Computed values

trinickel tetrasulfide (Fd-3m) | r2SCAN meta-GGA | minimum nickel–sulfur bond distance d_min: 2.17 angstrom